According to DFT (r2SCAN), CrRu2Si [No. 166] has a cell volume per atom of 13 Å³ per atom.

At the MACE-MPA-0 (machine-learned potential) level, Au2LaPt3 [No. 65] shows a lowest zone-center optical phonon frequency (negative if imaginary) of 25.87 cm-1.

According to DFT (PBEsol), Rb3Al2GaBi3H3 [R3] (+1% uniaxial strain along [1-100]) has an E(ε) − E(0) of 0.382 meV per atom and an applied uniaxial stress (σ > 0 for tension) of 0.447 GPa.

At the hybrid DFT (HSE06) level, Ag3La2Pt4Zn [No. 21] (under biaxial strain of -2% in the (100) plane) shows an electronic density of states near the Fermi level (within about 0.2 eV) of 0.292 states/eV per atom, an E(ε) − E(0) of 9.264 meV per atom and a mean in-plane normal stress in the tension-positive convention of -3.568 GPa.

At the DFT (PBEsol) level, AgCs2F6Ga [No. 164] (in the unit cell of AgTl2GaF6) shows a lowest zone-center optical phonon frequency (negative if imaginary) of 41.09 cm-1, an average electronic part of the relative permittivity of 2.460, a static refractive index n(0) averaged over directions of 1.568 and a linear birefringence (e-ray index minus o-ray index) of 0.039.

According to GFN1-xTB (tight binding), GeSi7 [No. 121] (+3% (001) biaxial strain, out-of-plane dimension fixed) has an E(ε) − E(0) of 20.34 meV per atom and a mean in-plane normal stress in the tension-positive convention of 4.354 GPa.

At the DFT (PBEsol) level, AgBaSbSe3 [No. 11] shows a Θ_D (elastic) of 203.1 K.

At the r2SCAN+rVV10 level, Ta2TiC3 [I4/mmm] (remark: doubtful: it includes the strain energy of another functional's geometry) shows a ΔE_f of -0.9 eV atom⁻¹.